Sc5Ir6Sn (C2/m, No. 12), niobium on the scandium site (NbSc) (site 2 of 3), substituted fraction x = 1/10 by AM05 (remark: doubtful: it includes the strain energy of another functional's geometry) => substitutional energy 1.4 eV
NiAu2, thin film exposing the (001) face, approximately 13 Å thick, with Pd on the outermost Au sites by HSE => electronic density of states near the Fermi level (within about 0.2 eV) 0.238 states/eV per atom, electron spin polarization in an energy window around EF -8.51 %, largest on-site spin moment 0.999 μ_B
BaCaRu3O10 (Cm, No. 8) by SevenNet-0 (machine-learned potential) => ΔHf -1.5 eV/atom
Hf5Se8 (C2/m, No. 12) by MACE-MPA-0 (machine-learned potential) => bulk modulus B 53 GPa
B3Si (Imma, No. 74), iron on the silicon site (FeSi) (site 1 of 2), substituted fraction x = 1/8 by r²SCAN+rVV10 => net spin magnetisation per cell 2 μ_B, largest on-site spin moment 2.495 μ_B
In4Ga2PAs5 (Pm), neutral As-on-Ga antisite (site 1 of 2), 24-atom cell, from the pure elements by rev-vdW-DF2 (remark: doubtful: it includes the strain energy of another functional's geometry) => formation enthalpy 1.8 eV
Mg2SiTe4 (I-42m, No. 121), neutral silicon monovacancy (VSi), vs. pure elements, 56 atoms/cell by LAK (remark: doubtful: it includes the strain energy of another functional's geometry) => formation enthalpy 3.0 eV
Cu8Se (100) surface (I4/mmm, No. 139), slab thickness = 15.6 Å by GGA-PBEsol (remark: doubtful) => electronic density of states near the Fermi level (within about 0.2 eV) 0.312 states/eV per atom
Cu3Sn (P6_3/mmc, No. 194), palladium on the copper site (PdCu), substituted fraction x = 1/18 by GGA-PBEsol (remark: doubtful) => substitutional energy -0.7 eV
FeAsSe (001) surface (P2_1/c, No. 14), slab thickness = 10.8 Å by HSE (remark: doubtful: it includes the strain energy of another functional's geometry) => surface energy 0.8 J m⁻²
NbW2Mo8 (001) surface (C2/m, No. 12), slab thickness = 11.9 Å by vdW-DF2 => WF 4.3 eV
Cs2KI3, thin film exposing the (11-20) face, parent-cubic {110} orientation, thickness of about 10 Å, with replacement of the outermost cesium by rubidium by HSE => electron affinity 1.6 eV
In7GaSe5S3 (P3m1, No. 156), aluminum on the indium site (AlIn) (site 1 of 7), doped with 14.3% aluminum by r²SCAN+D4 => calculated maximum gap around the Fermi energy 1.030 eV, calculated highest occupied to lowest unoccupied eigenvalue gap 1.030 eV
Mg2NiAg (110) surface (P4/mmm, No. 123), slab thickness = 15.2 Å by PET-OMat-S (machine-learned potential) => surface energy 1.0 J m⁻²
LaZn2GaGe (Cmme, No. 67), nickel on the germanium site (NiGe), substituted fraction x = 1/6 by SOGGA => electronic density of states near the Fermi level (within about 0.4 eV) 0.307 states/eV per atom
InGa5Al2N8 (P-42m, No. 111), neutral interstitial aluminum (Al_i), vs. pure elements, 32 atoms/cell by r²SCAN+rVV10 => formation enthalpy 6.3 eV